DFT results

reaction Ru(CH3C(CH)CHC(CH2)CH3)(dmpd)* → Ru(dmpd)* + CH3C(CH)CHC(CH2)CH3* on Ru(0001), dmpd: 2,4-dimethylpentadienyl by RPBE//rev-vdW-DF2 → intrinsic activation energy of the surface step, from the adsorbed reactant 0.30 eV
the reaction Mo((CH3)3CN)(N(CH3)2)2* → Mo((CH3)3CN)(N(CH3)2)* + N(CH3)2* on Mo(111) by rev-vdW-DF2 (remark: this method missed its lab check) → intrinsic activation energy of the surface step, from the adsorbed reactant 0.19 eV
reaction Rh(cod)* → Rh(cyclo[CH2CH2CHCHCH2CHCHCH])* + H* on Rh(111), cod: 1,5-cyclooctadiene by rev-vdW-DF2 (remark: this method missed its lab check) → intrinsic activation energy of the surface step, from the adsorbed reactant 0.98 eV